Simulation summary

PBE gives VW₄Si₁₀ [I4/mmm] (at 4 GPa) a mean atomic volume of 13.2 Å³ per atom.
PBEsol predicts that TiN (-1% uniaxial strain along [001]) has a wavenumber of the lowest-lying optical phonon at the Brillouin zone centre (negative if imaginary) of 530.3 1/cm.
PBE gives BaZrSb6 [C2/m] (-1.2% biaxial strain in the (001) plane) a N(E) within ~0.2 eV of EF of 0.324 states/eV per atom, an E_strained − E_unstrained of 1.464 meV per atom and an avg. in-plane stress (+ = tension) of -0.550 GPa.
PW91 gives InAlN2 [I-42d] a computed VBM–CBM gap of 1.58 eV. When Al0.5In0.5N (alloy, wurtzite, P63mc) is measured, the optical gap is 2.56 eV (film, sputtered on sapphire, degenerate n-type 10^20-10^21 cm-3, Burstein-Moss shifted).